Computed values

orthorhombic IrUSi (Pnma, no. 62) was studied in r²SCAN, where its mean Bader basin volume (U) equals 18.9 Å³, its mean Bader basin volume (Ir) equals 21.9 Å³ and its mean Bader basin volume (Si) equals 14.2 Å³.
Within r²SCAN, monoclinic MgP₂O₆ (magnesium metaphosphate) (C2/c, no. 15) is found to have a mean Bader basin volume (Mg) of 4.7 Å³, a mean Bader basin volume (P) of 2.8 Å³ and a mean Bader basin volume (O) of 15.9 Å³.
orthorhombic RuLa₂P (Amm2, no. 38) was studied in r²SCAN, where its mean Bader basin volume (La) equals 23.4 Å³, its mean Bader basin volume (Ru) equals 25.1 Å³ and its mean Bader basin volume (P) equals 24.2 Å³.
Within r²SCAN, rhombohedral AlGa₂Pt₄Sr (R3̄m, no. 166) is found to have a mean Bader basin volume (Sr) of 19.0 Å³, a mean Bader basin volume (Pt) of 23.7 Å³, a mean Bader basin volume (Ga) of 13.7 Å³ and a mean Bader basin volume (Al) of 4.4 Å³.
monoclinic Sn₃PdCa₃ (C2/m, no. 12) was studied in r²SCAN, where its mean Bader basin volume (Ca) equals 15.5 Å³, its mean Bader basin volume (Pd) equals 27.7 Å³ and its mean Bader basin volume (Sn) equals 38.4 Å³.
Within r²SCAN, cubic AlCuNiSc (F4̄3m, no. 216) is found to have a mean Bader basin volume (Sc) of 10.0 Å³, a mean Bader basin volume (Ni) of 18.5 Å³, a mean Bader basin volume (Cu) of 17.3 Å³ and a mean Bader basin volume (Al) of 10.6 Å³.
Within r²SCAN, Ti3RhAl2N (Fd-3m) is found to have a mean Bader basin volume (Ti) of 10.7 Å³, a mean Bader basin volume (Rh) of 29.5 Å³, a mean Bader basin volume (Al) of 10.3 Å³ and a mean Bader basin volume (N) of 12.0 Å³.
Ag5TeO6 (C2/m) was studied in r²SCAN, where its mean Bader basin volume (Ag) equals 17.1 Å³, its mean Bader basin volume (Te) equals 8.8 Å³ and its mean Bader basin volume (O) equals 11.4 Å³.
Within r2SCAN+rVV10, orthorhombic Au₂Y₅Te₂ (Cmce, no. 64) is found to have a mean Bader basin volume (Y) of 17.1 Å³, a mean Bader basin volume (Au) of 35.8 Å³ and a mean Bader basin volume (Te) of 42.3 Å³.
Within r²SCAN, monoclinic Al₁₂AuMg₁₆ (Cm, no. 8) is found to have a mean Bader basin volume (Mg) of 8.0 Å³, a mean Bader basin volume (Au) of 40.2 Å³ and a mean Bader basin volume (Al) of 33.0 Å³.
monoclinic GaAuV (P2₁/m, no. 11) was studied in r²SCAN, where its mean Bader basin volume (V) equals 11.6 Å³, its mean Bader basin volume (Au) equals 21.2 Å³ and its mean Bader basin volume (Ga) equals 14.2 Å³.
Y5PtAg4 (P4/mmm) was studied in r²SCAN, where its mean Bader basin volume (Y) equals 16.6 Å³, its mean Bader basin volume (Pt) equals 30.2 Å³ and its mean Bader basin volume (Ag) equals 29.9 Å³.
Within r²SCAN, hexagonal NiAgSe₂ (P6₃/mmc, no. 194) is found to have a mean Bader basin volume (Ag) of 25.7 Å³, a mean Bader basin volume (Ni) of 10.5 Å³ and a mean Bader basin volume (Se) of 23.3 Å³.
Within r²SCAN, Mg2Pd9Au (P4/mmm) is found to have a mean Bader basin volume (Mg) of 5.3 Å³, a mean Bader basin volume (Pd) of 17.3 Å³ and a mean Bader basin volume (Au) of 17.2 Å³.
Within r²SCAN, hexagonal NiHf₆P₂ (P6̄2m, no. 189) is found to have a mean Bader basin volume (Hf) of 16.3 Å³, a mean Bader basin volume (Ni) of 18.6 Å³ and a mean Bader basin volume (P) of 22.4 Å³.
trigonal ordered CdTe₀.₅Se₀.₅ (P3m1, no. 156) was studied in r2SCAN+rVV10, where its mean Bader basin volume (Cd) equals 23.3 Å³, its mean Bader basin volume (Te) equals 42.8 Å³ and its mean Bader basin volume (Se) equals 36.3 Å³.